{"formula": "Mg₄VPAs₆", "sg": "Cm", "xc": "HSE06", "formation energy referenced to the Cmc21 phases of Mg₂PAs₃ and Mg₂VAs₃ [meV/atom]": 1.063}